DFT results

We ran PET-OMat-S (machine-learned potential) on C$_{3}$NbTa$_{2}$ (space group P$\bar{3}$m1, no. 164) and found that its elastic constant C$_{44}$ is 210.2 GPa, its ν$_{VRH}$ is 0.260, its longitudinal acoustic velocity (polycrystalline average) is 6.681 km/s, its isotropic aggregate V$_{S}$ is 3.804 km/s and its Debye temperature (elastic) is 561.0 K.
We ran PW91 on InGaSb2 (space group P3m1) (remark: without LO-TO splitting) and found that its top zone-centre optical mode is 197 cm⁻¹.